First-principles data

| Formula | Symmetry | Case | Method | Ideal tensile strength [GPa] | Strain at ultimate tensile strength (UTS) [%] |
|---|---|---|---|---|---|
| Na2GaAlC2 | P-4m2 | along: 0 0 1 | r²SCAN | 3.9 | 8 |